| Compound | Symmetry | System | Functional | Remark | Result | experiment |
|---|---|---|---|---|---|---|
| I-42d ZnGeP2(101) on I-42d CuGaSe2(101), fit 2 | - | - | r²SCAN+rVV10 | - | interface dipole barrier -0.08 eV | - |
| ordered Mg0.5Zn2.5Ga4 | I-4, tetragonal | - | r2SCAN | - | C44 35.3 GPa | - |
| bcc Li | - | - | vdW-DF3-opt2 | - | bulk modulus B_0 14 GPa | bulk modulus 11.6 GPa (300 K) |
| Pd-Cu-Ag-Au compound Pd2CuAgAu4 | P4/mmm, tetragonal | - | r2SCAN | - | V_zz(Au) -2.23 ×10²¹ V/m²; Au-site field-gradient asymmetry parameter 0.44; absolute value of eQV_zz/h at the gold nucleus 29.5 MHz; highest Au NQR frequency 15.2 MHz | - |
| SnBa2S3F2 | Pnma, orthorhombic | p-type conduction | r²SCAN + spin-orbit coupling | - | thermoelectric power at 300 K and a carrier density of 1e+18 cm⁻³ 606 μV/K; thermoelectric power at 300 K and a carrier density of 1e+19 cm⁻³ 410 μV/K; thermoelectric power at 300 K and a carrier density of 1e+20 cm⁻³ 227 μV/K; thermoelectric power at 300 K and a carrier density of 1e+21 cm⁻³ 79 μV/K | - |
| CuAg2PO4 | P1, triclinic | - | r2SCAN | - | rms displacement u_rms of P along [100] at T = 298 K 0.090 angstrom; root-mean-square displacement of phosphorus atoms along b at 298 K 0.097 angstrom; P c-axis RMS displacement at 298 K 0.100 angstrom; rms displacement u_rms of O along [100] at T = 298 K 0.122 angstrom; root-mean-square displacement of oxygen atoms along b at 298 K 0.133 angstrom; O c-axis RMS displacement at 298 K 0.132 angstrom | - |
| iron ruthenium antimonide FeRuSb4 | P2/m, monoclinic | - | r2SCAN | With all its spins parallel, the crystal lies 41 meV per spin above this order in r2SCAN, which is far less than in the model. So its spins don't follow the model, and none of these values can be relied on | maximum spin-wave velocity 140 km s⁻¹ | - |
| Y2IrCu | P4/mmm | 193Ir Mössbauer spectrum | r2SCAN | - | Ir quadrupole splitting 0.13 mm/s; V_zz(Ir) 0.81 ×10²¹ V/m²; Ir-site field-gradient asymmetry parameter 0.00 | - |
| Y3Ge5/F-terminated diamond(001) metal-semiconductor junction | - | - | r²SCAN with HSE06 band edges | this method failed its lab check | Schottky barrier Φ_n 0.40 eV; Schottky barrier Φ_p 4.89 eV | - |
| spinel V2FeO4 | - | - | r²SCANh | - | calculated E_g^dir 1.25 eV | - |
| amorphous Se0.91In0.09 | - | - | r2SCAN | - | static dielectric constant 10.481 | - |
| GaAsSb (Sb fraction 0.75)–In0.9375Ga0.0625P0.3125Sb0.6875 heterointerface on a (001) GaSb substrate | - | - | HSE06 + spin-orbit coupling | - | band offset CBM(second layer) − CBM(first layer) -0.030 eV; calculated band gap of the second layer 0.255 eV | - |
| Y3MgAgAu2Ga2 | Amm2 | 197Au Mössbauer spectrum | r2SCAN | - | Au quadrupole splitting 2.41 mm/s; V_zz(Au) 22.3 ×10²¹ V/m²; Au-site field-gradient asymmetry parameter 0.35 | - |
| Ba-Ir-Ga compound BaIrGa | P63/mmc, hexagonal | - | r2SCAN | - | V_zz(Ir) 13.9 ×10²¹ V/m²; Ir-site field-gradient asymmetry parameter 0.00 | - |
| HgSiF6 | R-3, rhombohedral | - | r2SCAN | - | V_zz(Hg) -0.31 ×10²¹ V/m²; Hg-site field-gradient asymmetry parameter 0.00; absolute value of eQV_zz/h at the mercury nucleus 2.92 MHz; highest Hg NQR frequency 1.46 MHz; V_zz(Si) -0.075 ×10²¹ V/m² | - |
| AgSrAsO4 | Cmcm, orthorhombic | substitutional Gd impurity at the Ag site, μ_i fixed by the host's decomposition phases | r²SCAN with HSE06 band edges | - | formation energy E_f of the defect with charge +2 for a Fermi level at the top of the valence band -0.79 eV | - |